{"compound": "GaVC2", "space_group": "P3m1", "system": "Ge substituting for Ga (4-fold site), 1 in 8", "method": "r²SCAN", "average DOS within approximately ±0.4 eV of the Fermi level [states/eV per atom]": 0.342}